Within DFT-r2SCAN, Ta substituting for Ru at the coincidence interface of RuAl(110) with Ti-terminated TiN(111) (one solute atom per 1.64 nm², matched at 13:21 surface cells, rotated by 11.3°, TiN strained by 1.7% and -1.2%) (remark: not checked against measurements; an idealized interface, with no sites tried inside the TiN) is found to have a segregation energy from a substitutional site in bulk RuAl (negative if bound) (most stable site) of 0.16 eV.

Al substituting for Ru at the coincidence interface of RuAl(110) with Si-terminated 3C-SiC(111) (most open Ru site, antisite substitution, antisite density 1 per 1.64 nm², matching ratio 13:20 surface cells, θ = 16.1°, SiC strain of 0.8% and -1.3%) was studied in DFT-r2SCAN (remark: not checked against measurements; an idealized interface, with no sites tried inside the SiC; the host has moments that may be an artifact), where its segregation energy from a substitutional site in bulk RuAl (negative if bound) equals 0.76 eV.

Within DFT-r2SCAN, Al-site Cu at the commensurate RuAl(110)/TaN(0001) heterointerface, with TaN in the WC structure type and Ta-terminated (interfacial solute density of one atom per 1.51 nm², 6:10 surface cells in coincidence at 24.7°, TaN side strained by 1.6% and -0.5%) (remark: not checked against measurements; an idealized interface, with no sites tried inside the TaN) is found to have a segregation energy from a substitutional site in bulk RuAl (negative if bound) (most stable site) of -0.46 eV.

Within DFT-r2SCAN, substitutional Al on the Ru sublattice at the Σ7 (321)/[-111] STGB in CsCl-type RuAl (substituting on the most open Ru site, one antisite atom per 1.00 nm²) (remark: not checked against measurements) is found to have a segregation energy from a substitutional site in bulk RuAl (negative if bound) of 0.10 eV.